DFT results

amorphous indium-zinc oxide (1:3 In:Zn), Zn atom (bonded to 4 O; 3.88 Å from the defect) at an O vacancy (charge +2; the missing O was bonded to 3 In and 1 Zn; nearest metals In at 2.0 Å, In at 2.2 Å, In at 2.6 Å, Zn at 2.8 Å and Zn at 2.9 Å) / LAK on r2SCAN geometries (remark: such values missed their lab check; a learned potential made the glass; includes a lasting rearrangement of the glass; the sign means little, as η is near 1) / C_Q(⁶⁷Zn) 10.9 MHz
amorphous In-Ga-Zn oxide (In:Ga:Zn = 1:2:1), In atom (neighbours O at 2.14, 2.15, 2.26 and 2.26 Å; H at 2.23 Å; nearest metal Zn at 3.02 Å; 1.71 Å from the defect) with the most spin in its sphere at an O vacancy holding one H (charge 0; as H on metal; the missing O was bonded to 2 In, 1 Ga and 1 Zn; nearest metals In at 1.7 Å, Zn at 1.9 Å, Ga at 2.5 Å, In at 2.7 Å and Zn at 3.9 Å) / HSE06 on r2SCAN geometries (remark: a learned potential made the glass; this form is never the stable one in HSE06) / s-projected atomic spin population (PAW sphere) 0.114 electrons / p-orbital spin population in the atom's PAW sphere 0.059 electrons / net spin of d character in the atom's projector augmented-wave sphere 0.006 electrons
TiAl (P4/mmm), free-standing 0.92 nm thick (111) film, indices of the four-atom cell, 4 atomic layers / r²SCAN (remark: not checked against measurements; magnetic here, unlike the bulk, perhaps spuriously) / energy ΔE above the bulk crystalline phase (T = 0 K) 0.371 eV atom⁻¹ / excess energy per unit nominal surface area at 0 K 1.71 J/m^2
a-Ta2O5 with a surface OH coverage of 4.7 per nm², tricarbonyl(trimethylenemethane)ruthenium adsorbed on a full inhibitor layer of trimethoxy(propyl)silane (bound by Si(nPr)(OMe)3 + H* → SiC5H13O2* + CH4O; 1.6 per nm²), 1.27 nm² surface unit cell, gas-phase pressure of 10 Pa / transition-state theory on rev-vdW-DF2//r2SCAN+rVV10 (remark: not checked against measurements; one patch of a glass that a learned potential made; the slab has a lower form; with estimated vibrations) / log10 of the equilibrium site occupancy (fraction of sites) by the intact molecule at 250 °C, neglecting reactions -8.5
a-InGaZnO4, In atom (bonded to 5 O; 2.92 Å from the defect) at interstitial H (charge +1; as a hydroxyl; nearest metals Ga at 2.4 Å, In at 2.5 Å, In at 2.7 Å, In at 2.9 Å and In at 3.0 Å) / r²SCAN (remark: not checked against measurements; a learned potential made the glass; without the cell's charged background, about 0.2 eV higher per unit of positive charge; with the core hole its sign may differ) / In 1s XPS binding energy shift (initial-state approximation) referenced to the mean of all In sites in the defect-free film 0.41 eV / change in the atom's initial-state In 1s binding energy on introducing the defect 0.13 eV
F-atom loss on electron ionization of gaseous NbF4(NCO) (products: NbF3(NCO)⁺ + F + 2 e⁻) / ωB97M-V//ωB97X-D3(BJ) (remark: not checked against measurements) / 0 K thermochemical limit for the reaction 12.91 eV
diamond-cubic Ge (Fd-3m), substitutional Ti, net magnetization 0 μB (q = 0), 1 μB (q = -1) / DD-r2SCAN (remark: such values missed their lab check) / PL band width W(0 K) for electron capture by the 0 state 0.05 eV / luminescence band width at 0 K for capture of a hole by the defect with charge -1 0.05 eV
β-Si3N4, vacancy-H pair (V_N–H_i), charge +2, on the N site with 3 Si at 1.73 Å, atom: N with 3 Si at 1.66 to 1.77 Å, 2.8 Å from the defect / HSE06 ΔSCF on r2SCAN geometries (remark: such values missed their lab check) / N 1s binding energy shift with respect to the corresponding site in the pristine bulk 1.75 eV / N 1s BE shift referenced to the mean over N sites in the pristine host 1.85 eV
gaseous Zr(NH2)⁻, triplet, anion of: amidozirconium / ωB97X-D3(BJ) / zero-point vibrational energy 0.605 eV
In-Ga-Zn oxide (amorphous, 1:1:4 metal atomic ratio), Zn atom (bonded to 5 O; to 4 O without the defect; 2.40 Å from the defect) at an O vacancy holding two H (charge +2; as one H on metal and a hydroxyl; the missing O was bonded to 4 Zn; nearest metals Zn at 2.0 Å, Zn at 2.3 Å, Zn at 2.3 Å, Zn at 2.3 Å and Zn at 3.5 Å) / HSE06 on r2SCAN geometries (remark: such values missed their lab check; a learned potential made the glass) / C_Q(⁶⁷Zn) 27.6 MHz
the reaction MoO2I2* + Si* → MoO2I* + SiI* on Mo(110) / harmonic transition-state theory on RPBE//rev-vdW-DF2 (remark: a bond is so stretched that an adsorbate may be little more than its pieces) / log₁₀(k_−1/s⁻¹), reverse step, per site with θ = 1 for each reacting adsorbate, T = 300 °C 7.1
an adatom of Sb on free-standing monolayer PdSe2 (pentagonal) / HSE06 (remark: such sites, shapes and spins missed their lab check) / total spin magnetization for charge state +1 0.0 μ_B / nearest-neighbor distance of the Sb atom (to Se) in the +1 charge state 2.54 Å / height of the Sb atom above the outermost atomic plane (q = +1) 0.65 Å / Bader partial charge on the Sb atom, cell charge +1 1.00 e / total spin magnetization for charge state 0 1 μ_B / nearest-neighbor distance of the Sb atom (to Se) in the 0 charge state 2.55 Å
gas-phase reaction MgCp(NiPr2) → MgCp + NiPr2 / a collision-limit estimate on CCSD(T)//PBE0-D3(BJ) (remark: not checked against measurements) / log10 k∞ (s⁻¹), upper bound, 200 °C -15.0 / log10 k∞ (s⁻¹), upper bound, 300 °C -9.1 / log10 k∞ (s⁻¹), upper bound, 400 °C -4.9
Ru(dmbd)(CO)3 adsorbed on Ru(10-15), dmbd: 2,3-dimethylbutadiene / RPBE//rev-vdW-DF2 (remark: the same calculation in rev-vdW-DF2 missed its lab check on binding energies) / ΔG_ads (harmonic approximation, 200 °C, 10 Pa) 0.23 eV / ΔG_ads (harmonic approximation, 300 °C, 10 Pa) 0.58 eV / ΔG_ads (harmonic approximation, 400 °C, 10 Pa) 0.92 eV
Si(001)-(2×1)-H surface, reaction GaCl3(g) + H* → GaCl2* + HCl(g) (exchange with a surface group; the two bonds swap partners) at a surface Ge atom next to Ge, surface supercell of 2.36 nm² / rev-vdW-DF2//r2SCAN+rVV10 (remark: not checked against measurements) / activation energy from the adsorbed state 1.01 eV / saddle-point energy relative to the separated reactants 0.36 eV / reverse activation energy from the adsorbed products 0.75 eV / overall activation energy, largest rise from any state to a later one, with desorption included 1.01 eV
cubic ZnSe (F-43m), (110) antiphase boundary, slid off the ideal structure parallel to the fault plane, biaxially compressed by 2% in that plane / PBEsol on r2SCAN geometries (remark: not checked against measurements) / planar fault energy 1839 mJ/m²
an isolated pair of neutral Cu and Pd atoms, lowest electronic state found, relative to the separate atoms / scalar-relativistic ωB97M-V (remark: not checked against measurements) / pair interaction energy at an interatomic distance of 2.2 Å -1.064 eV
ionizing collision of an electron with a free RhO3 molecule producing RhO2 + O⁺ + 2e / CCSD(T)//ωB97X-D3(BJ) (remark: not checked against measurements) / 0 K thermochemical limit for the reaction 16.26 eV
formation of a rearranged RhI2⁺ ion via e⁻ + RhOI2 → RhI2⁺ + O + 2e⁻ in the gas phase / B2GP-PLYP-D3(BJ)//ωB97X-D3(BJ) (remark: not checked against measurements) / 0 K thermochemical limit for the reaction 12.95 eV
bare W(110) facet, reaction C5H5* + H* → CpH (ligand's removal by adsorbed hydrogen; following CpH → C5H5* + H*), surface supercell of 1.13 nm² / r2SCAN+rVV10 / d(H–C) at the TS (bond formed) 1.46 Å / length of the shortest of 3 scissile H–W bonds in the TS geometry 2.36 Å / TS bond length r(H–W), longest of 3 bonds broken in the reaction 4.71 Å / length of the shortest of 9 scissile C–W bonds in the TS geometry 2.14 Å / TS bond length r(C–W), longest of 9 bonds broken in the reaction 3.65 Å / lower limit of the transition-state imaginary frequency 925 cm-1
the gas-phase ion-pair formation e⁻ + TiCpCl → TiCl⁺ + Cp⁻ + e⁻ / ωB97M-V//ωB97X-D3(BJ) (remark: not checked against measurements) / 0 K thermochemical limit for the reaction 9.73 eV
one oxygen atom introduced into the amorphous Ti42Si8N50 structure, in one cell, at the highest saddle of the easiest endless path, with nearby atoms Ti 2.01, Si 2.02, Ti 2.03 Å away / r²SCAN (remark: a learned potential made the glass) / imaginary vibrational frequency of O in the fixed host (lowest of three modes) 135 cm⁻¹ / frozen-host O vibrational frequency ν2 (second of three in ascending order) 423 cm-1 / highest of the three normal-mode frequencies of oxygen in a rigid host 455 cm-1
electron-impact ion-pair formation from gas-phase GeBr2I giving GeBr2⁺ and I⁻ / B2GP-PLYP-D3(BJ)//ωB97X-D3(BJ) (remark: not checked against measurements) / 0 K thermochemical limit for the reaction 7.60 eV
Pca2₁ Hf0.5Zr0.5O2 with La on 12.5% and Ta on 12.5% of the cation sites, unstressed, one Hf12Zr12La4Ta4O64 SQS, uniform polarization inversion, SA-type oxygen displacement across the cation planes, Pbcm structure on the path / LDA (remark: the same calculation in r2SCAN+rVV10 missed its lab check; the polar phase is strongly distorted; real films switch at far lower fields) / intrinsic switching field from the maximum slope of the energy path, forward 12.8 MV/cm / backward intrinsic coercive field (maximum-slope estimate from the switching path) 16.4 MV/cm